First-principles data

[GGA-PBEsol] InGa2AlSe6 in C2/c: enthalpy of formation = -0.55 eV/atom
[optB88-vdW] Sr3Ag2 in R-3, substitutional Ba on the Sr site (14-fold site), 11.1% Ba-doped: N(E) within ~0.4 eV of E_F = 0.752 states/eV per atom
[r2SCAN+rVV10] Sr2CoNbO6 in Fm-3m, neutral Sr vacancy, supercell size: 40 atoms: largest local magnetic moment (spin contribution) = 3.185 Bohr magnetons
[GGA-PBEsol] Li2HfF6 in P-31m, neutral H in an interstitial position, 27-atom host supercell, chemical potentials taken from the elemental phases (remark: doubtful: the cell's symmetry or starting geometry may have kept it from a lower structure): E_f = 3.62 eV
[DFT-LDA] CsRbAuP in Ama2 (remark: doubtful: it includes the strain energy of another functional's geometry): enthalpy of formation = -0.52 eV/atom
[GGA-PBEsol] Ca3Zn9InGa2 in Fmm2: average volume per atom = 19.0 Å³/atom
[r²SCAN] Hf4Ta4Mn3Ru5 in P-43m: average volume per atom = 15.7 Å³/atom
[PET-OMAD-S (machine-learned potential)] Ta6VMo5C2N6 in P4mm, middle pair: E_int of the pair (< 0 for attraction) = -0.026 eV
[HSE12] L12 TaCo3 in Pm-3m: N(E) within ~0.4 eV of E_F = 0.335 states/eV per atom
[HSE] ScZr4N5, (110)-oriented slab, approx. thickness: 10 Å, orientation: {210} (parent cubic basis), substitution: P for outermost N: N(E) within ~0.2 eV of E_F = 0.283 states/eV per atom
[r²SCAN] Zr3TiW2Si4 in Amm2: N(E) within ~0.4 eV of E_F = 0.367 states/eV per atom, G_H = 115.7 GPa, Hill-averaged Young's modulus = 286.4 GPa, mixing enthalpy with respect to P4/mbm Ti2WSi2 and P4/mbm Zr2WSi2 = 19.90 meV per atom, Poisson's ratio from the Hill-averaged bulk and shear moduli = 0.237, polycrystalline longitudinal sound velocity = 6.451 km s⁻¹
[B3PW91] RhAsP in P1: theoretical widest gap in the density of states around E_F = 1.265 eV, theoretical electronic gap between occupied and empty levels = 1.265 eV
[r2SCAN+rVV10] 2H-WS2, 2D sheet, 2 ML (remark: doubtful): electron effective mass = 0.30 m₀
[r2SCAN+rVV10] Mg14CrGa in P-6m2, neutral Mg vacancy (next to 2 Ga and 10 Mg), supercell size: 32 atoms (remark: doubtful): total spin magnetic moment of the cell = 8.172 Bohr magnetons
[GGA-PBEsol] Ba3Mg2In7 in C2/m, neutral In vacancy (7-fold site), 36-atom cell: N(E) within ~0.4 eV of E_F = 0.477 states/eV per atom
[HSE] La2Zn3Al6 (10-10) in P-62m, d_slab = 20.1 Å: theoretical energy band gap = 0.00 eV
[r²SCAN] L12 Fe3Ge, substitutional In on the Ge site, 1 in every 8 substituted (remark: doubtful: it includes the strain energy of another functional's geometry): substitutional energy = 0.92 eV
[HSE] Cu2Zn3 (010) in Fdd2, d_slab = 9.2 Å: N(E) within ~0.2 eV of E_F = 0.266 states/eV per atom
[MN15-L] Cr3MoC2 in Fmm2: theoretical energy band gap = 0.00 eV
[r2SCAN+SOC] TaNbSn in I4mm, (100) surface, 7.0 Å film: N(E) within ~0.2 eV of E_F = 0.904 states/eV per atom
[PET-OMat-S+D3(BJ) (machine-learned potential)] P4Se3S3 in P21 (remark: doubtful: it relaxed to a cell whose proportions differ from the given one's by over 8%): enthalpy of formation = -0.13 eV/atom
[GGA-PBEsol] Zr5Ir3 in P63/mcm, substitutional Ni on the Ir site, 1 in every 12 substituted: substitutional energy = 1.26 eV
[r²SCAN] ordered Sr0.75Ca0.25O in Pm-3m, substitutional N on the O site (next to 6 Sr), 1 in every 16 substituted (remark: doubtful): largest local magnetic moment (spin contribution) = 0.808 Bohr magnetons
[HSE12s] Zr3Ti2N5 in Immm, (010) surface, 4.4 Å film (remark: doubtful: it includes the strain energy of another functional's geometry): specific surface energy = 1.55 J/m^2